Calculated properties

## intermetallic WIrCoNi in Pmmm
DFT (PBEsol) results
lowest Γ-point phonon frequency excluding acoustic modes (imaginary reported as negative): 75.87 cm-1

## lead platinum sulfide PbPtS₄ in P-3m1
PBE+D3(BJ) results
ρ: 7.287 g/cm^3
mean distance to the closest neighbouring atom: 2.545 angstrom
unit-cell edge length a: 3.697 angstrom
c-axis length: 10.21 angstrom
⟨d⟩ from the Pb site to its 6 NNs: 2.666 angstrom